Formula, Symmetry, Theory, Magnetic moment per atom [μB per atom]
SnVS4, "Pmn21, #31", r2SCAN+rVV10, 0.17